O vacancy near the interface of HfO2/SiO2 on Si(001) (model 2), 0.6 Å inside a-SiO2, from interface 3, the second interface of SiO2 with HfO2, site with 1 Hf + 1 Si neighbours | HSE06 (remark: one site in one model; shallow levels aren't counted) | charge state stable for all Fermi levels in the Si band gap: 0.00 e
O vacancy adjacent to the Si(001)/SiO2 interface in model 3, 0.3 angstroms inside the silicon from interface 1 | TASK (remark: one site in one model; shallow levels aren't counted) | charge state stable for all Fermi levels in the Si band gap: 0.00 e
interstitial O near the interface of Si2N2O on Si(001), 2.6 Å into the amorphous Si2N2O from interface 2, bonded to 3 Si at charge 0, bonded to 3 Si at charge -2 | TASK (remark: one site in one model; shallow levels aren't counted) | charge state stable for all Fermi levels in the Si band gap: 0.00 e
Si dangling bond with three Si back-bonds in the presence of added NH2, near the HfO2/Si(001) interface, interface 2 (lower Si(001) face in contact with HfO2), 0.7 Å into the Si | r2SCAN (remark: one site in one model; shallow levels aren't counted; a lower structure may be missing; the passivant also bonds to other atoms; its depth differs with its charge) | charge state stable for all Fermi levels in the Si band gap: 0.00 e